| Formula | Space group | System | Method | Remark | Specific surface energy [J/m^2] |
|---|---|---|---|---|---|
| Tl3FeS4(1 1 0) surface | C2, monoclinic | - | r²SCAN | may be polar | 0.25 |
| Tc3GaAl2Si3(1 3 0) surface | Pmmn, orthorhombic | - | r²SCAN | - | 2.12 |
| ScCd2(11-21) surface | P6_222, hexagonal | - | r²SCAN | - | 0.78 |
| K3NaMg2Si2O8(1 0 1) surface | P-4, tetragonal | - | r2SCAN+rVV10 | - | 0.91 |
| La3Cu3BiSb3(0 0 1) surface | C2, monoclinic | - | r²SCAN | may be polar | 1.09 |
| Y6SbS6 | R-3 | (02-21) surface | r²SCAN | - | 0.71 |
| Cs2WO3S(10-11) surface | P-3, trigonal | - | r²SCAN | perhaps lowered by a distortion | 0.12 |
| MgZnSiO4(11-20) surface | R3, rhombohedral | - | r²SCAN | - | 1.25 |